DFT results

Task: estimate the r²SCAN result for PdTl2F6 (P-3m1, no. 164).
Answer: theoretical band gap 2.1 eV

Q: What does GGA-PBEsol give for Eu substituting for La in orthorhombic LaGaO3 (Pnma) (1 in 8)?
A: The net spin moment of the cell is 6 μB and the largest spin moment on one atom is 6.005 μB.

Q: What does SevenNet-l3i5 (machine-learned potential) give for Hf2WTiO8 (Immm, no. 71)?
A: The volume is 12 Å³ per atom.

Task: estimate the HSE result for In2Ga3AlAs6 (Pmm2).
Answer: lattice constant a 4.113 Å, lattice constant b 12.35 Å and lattice constant c 5.830 Å

Q: What does HSE give for a neutral Zn vacancy defect (VZn) in Y5Zn2Bi (I4/mcm, no. 140) (32-atom cell)?
A: The density of states within about 0.4 eV of the Fermi level is 0.658 states/eV per atom.

Q: What does r²SCAN give for ordered Cd0.8Hg0.2S0.8Se0.2 (R3m, no. 160)?
A: The theoretical smallest direct gap is 0.816 eV.

Q: What does HSE give for neutral Co on the Fe site (CoFe) in FeCoHfSi2 (I-4m2, no. 119) (25-atom cell, from the pure elements) (remark: doubtful: it includes the strain energy of another functional's geometry)?
A: The formation energy is -1.0 eV.

Q: What does GGA-PBEsol give for a (110) slab of YLuS3 (Cmcm, no. 63) (3.6 Å film)?
A: The electron affinity is 4.5 eV.